Zr7S12 (P-1), (010) surface, ending in 2 S over 2 S and 4 Zr; r2SCAN meta-GGA; isotropic surface stress f (tensile positive): 0.4 N/m
Cr0.375Cd0.625Se (P63mc, No. 186), random-alloy phase; r2SCAN+rVV10; site-averaged size of the atomic-sphere spin moment on chromium: 3.47 μB; site-averaged size of the atomic-sphere spin moment on selenium: 0.05 μB